1. Rh2CdCu3 in Cmmm, on the lattice of Rh2CdZn3: DFT (r2SCAN) lowest ω_opt(Γ) (< 0 if imaginary) 72.77 cm⁻¹
2. rhombohedral Al₂ZnGeO₆ in R3: r2SCAN+D3(BJ)-ATM average volume per atom 9 Å³ per atom
3. Pb2GeSi7 in R3m: PET-OMAD-S (machine-learned potential) G_Hill 29.71 GPa, Young's modulus E in the Hill approximation 77.29 GPa, single-crystal elastic constant C11 109.0 GPa, single-crystal elastic constant C12 42.93 GPa, single-crystal elastic constant C13 38.82 GPa, single-crystal elastic constant C33 122.8 GPa
4. monoclinic NiW₃B₄ in Cm, [100]–[010] shear strain: +5.4%: DFT (PBEsol) lowest ω_opt(Γ) (< 0 if imaginary) 96.01 cm⁻¹
5. rhombohedral Al₅N₂P₂As in R3m: optB88-vdW average DOS within approximately ±0.2 eV of the Fermi level 0.045 states/eV per atom
6. rhombohedral Ga₃Al₂P₄Sb in R3m: MACE-MPA-0 (machine-learned potential) E_f -0.4 eV per atom
7. Ta2Ti2C3 in R3m: DFT (PBEsol) average DOS within approximately ±0.2 eV of the Fermi level 0.447 states/eV per atom
8. VPt3 in Pm-3m, +1.5% uniaxial strain along [001]: GAM (remark: doubtful) mean Fermi speed 2.178 10⁵ m/s
9. In3AlNP3 in Cm: DFT (PBEsol) average volume per atom 21 Å³ per atom
10. rhombohedral VS₂ in R3̄m: HSE06+D3(BJ) lowest ω_opt(Γ) (< 0 if imaginary) 210.5 cm⁻¹
11. tetragonal TaNi₆Tl in P4/mmm: hybrid DFT (HSE06) lowest ω_opt(Γ) (< 0 if imaginary) 89.55 cm⁻¹
12. tetragonal TaP in I4₁md: hybrid DFT (HSE06) E_f -1.1 eV per atom
13. RuIr3 in P4/mmm, on the lattice of FeIr3: DFT (PBEsol) computed band gap 0.0 eV
14. orthorhombic ordered GaAs₀.₄Sb₀.₆ in Imm2, in the Al₅As₂Sb₃ lattice: DFT (r2SCAN) mean distance to the closest neighbouring atom 2.540 Å, mean distance between the gallium site and the 4 closest atoms 2.590 Å
15. cubic Ta₂WIr in Fm3̄m: SevenNet-0 (machine-learned potential) polycrystalline longitudinal elastic wave velocity vl 3.897 km/s, transverse elastic wave velocity in the polycrystal 0.821 km/s, ΘD (elastic) 109.1 K
16. monoclinic Cd₂PbO₄ in C2/m: r2SCAN+rVV10 average volume per atom 14 Å³ per atom